According to PET-OMat-S (machine-learned potential), Mn$_{8}$B$_{3}$C [P422] (remark: doubtful: the cell and its end members may not have kept one structure) has an enthalpy of mixing ΔH$_{mix}$ from the I4/mcm end members Mn$_{2}$B and Mn$_{2}$C of 15.66 meV per atom.